DFT results

r²SCAN run on AlMn4CuSe8 in F-43m finished: nearest neighbours (Cu–Se) = 2.39 Å, nearest neighbours (Al–Se) = 2.41 Å, nearest neighbours (Mn–Se) = 2.56 Å
r2SCAN+U+rVV10 run on SnFe2CsCl8 in C2/m finished: nearest neighbours (Fe–Cl) = 2.21 Å, nearest neighbours (Sn–Cl) = 2.90 Å, nearest neighbours (Cs–Cl) = 3.29 Å
r²SCAN run on Tl2Mg6Ba in P4/mmm finished: nearest neighbours (Mg–Tl) = 2.92 Å, nearest neighbours (Mg–Mg) = 3.16 Å, nearest neighbours (Ba–Tl) = 3.74 Å
r²SCAN run on Hf4C2PS in P-6m2 finished: nearest neighbours (Hf–C) = 2.29 Å, nearest neighbours (Hf–P) = 2.63 Å, nearest neighbours (Hf–S) = 2.67 Å
r²SCAN run on SnAl3RuNi4La6 in P-6m2 finished: nearest neighbours (Ni–Al) = 2.53 Å, nearest neighbours (Ni–Ru) = 2.62 Å, nearest neighbours (La–Ni) = 2.88 Å, nearest neighbours (La–Ru) = 2.99 Å, nearest neighbours (La–Sn) = 3.41 Å
r²SCAN run on Fr2GeTe3O12 in R-3m finished: nearest neighbours (Te–O) = 1.88 Å, nearest neighbours (Ge–O) = 1.90 Å, nearest neighbours (Fr–O) = 3.08 Å
r²SCAN run on Ru5Ta3 in Cmmm finished: nearest neighbours (Ta–Ru) = 2.58 Å, nearest neighbours (Ru–Ru) = 2.71 Å
r2SCAN+U run on OsFeBaO6 in P312 finished: nearest neighbours (Os–O) = 1.88 Å, nearest neighbours (Fe–O) = 2.00 Å, nearest neighbours (Ba–O) = 2.71 Å